First-principles data

Crystal & Symmetry & Case & Method & Result \\
\hline
MgCdZn$_2$O$_4$ & Pm & - & HSE06@PBE & computed energy gap 2.3 eV \\
AlScO$_3$ & Pm$\bar{3}$m & - & vdW-DF & m$_e$* 0.67 m_0 \\
WMoS2Se2 & P-3m1 & +0.5% uniaxial strain along [1-100] & GGA-PBEsol & harmonic mean of the directional hole effective masses 1.093 m_0 \\
chromium(III) chloride & - & 2D sheet, isotropic in-plane strain of +3% & GGA-PBEsol & electron affinity (EA) 5.0 eV \\